DFT results

Formula & Symmetry & Case & Method & M$_{tot}$ per cell [μ_B] & Maximum local spin moment [μ_B] \\
\hline
YScTi2O7 & C2 & N substituting for O (site 3 of 4), 7.14% N & BEEF-vdW & 1 & 0.538 \\
monoclinic KYSiS$_{4}$ & P2$_{1}$ & Bi$_{Si}$, 1 in 4 & DFT (r2SCAN) & 1 & 0.308 \\